At the DFT-r2SCAN level, V$_{5}$Ga (Cmmm) shows a volume of 14 A^3/atom.

At the DFT-r2SCAN level, CeTa$_{4}$O$_{12}$ (I4/mmm) shows a volume of 14 A^3/atom.